Ba3SrNb2O9 (space group P63/m), (10-10) surface, ending in 2 Ba (out of Ba2Nb2) over 2 O, O, O, 2 Nb (out of Ba2Nb2) and 2 O / r2SCAN / outer atoms move out from slab middle (Ba): -0.23 Å
KCuZrSe3 (space group Cmcm), (010) surface, ending in half a plane of K over 2 Se / r2SCAN / outer atoms move out from slab middle (K): -0.41 Å
orthorhombic Ba₃In₄Sn₄(001) (space group #71), outermost layer Sn, subsurface 2 In / r2SCAN / outer atoms move out from slab middle (Sn): 0.01 Å
Ag2BiS3 (space group P-1), (212) surface, ending in Ag2BiS3 over Ag2BiS3 / r2SCAN / outer atoms move out from slab middle (Ag): -0.07 Å / outer atoms move out from slab middle (Bi): -0.11 Å
triclinic C₁₀H₂₀CaN₂O₈S₂(100) (space group #2), outermost layer O, subsurface H (out of OH), a half layer of H, S, C, H, O (out of OH), 2 H, O, C and H / r²SCAN+rVV10 / outer atoms move out from slab middle (O): -0.09 Å
orthorhombic Ba₆Bi₃O(010) (space group #36), outermost layer 2 Ba, subsurface Ba and 2 Bi / r²SCAN+rVV10 / outer atoms move out from slab middle (Ba): 0.09 Å
B1 LaSb(110), outermost layer LaSb, subsurface LaSb / r²SCAN+rVV10 / outer atoms move out from slab middle (La): -0.17 Å / outer atoms move out from slab middle (Sb): 0.04 Å
beta-ReCl₄(001), outermost layer Cl, subsurface Cl and Cl / r²SCAN+rVV10 / outer atoms move out from slab middle (Cl): -0.01 Å
orthorhombic Mn₅Ir(131) (space group #65), outermost layer Mn₅Ir, subsurface Mn₅Ir / r2SCAN / outer atoms move out from slab middle (Ir): -0.14 Å
cubic TiNb₃N₄(211) (space group #221), outermost layer a half layer of Nb₂N₂, subsurface TiNbN₂ / r2SCAN / outer atoms move out from slab middle (Nb): -0.35 Å / outer atoms move out from slab middle (N): -0.27 Å
cubic CrRh₃(111) (space group #221), outermost layer CrRh₃, subsurface CrRh₃ / r2SCAN / outer atoms move out from slab middle (Cr): -0.02 Å / outer atoms move out from slab middle (Rh): -0.06 Å
orthorhombic BaAu₂Al(101) (space group #62), outermost layer Ba, subsurface Au / r2SCAN / outer atoms move out from slab middle (Ba): -0.20 Å